Computed values

With RPBE-D3//r2SCAN+rVV10, we obtain for dicobalt hexacarbonyl tert-butylacetylene adsorbed on α-cristobalite SiO2(101) with 4.9 Si-CH3 per nm² (coverage 0.61 per nm², intact) (remark: not checked against measurements) an adsorption energy, defined as E(adsorbate/surface) − E(surface) − E(free adsorbate) of -0.61 eV.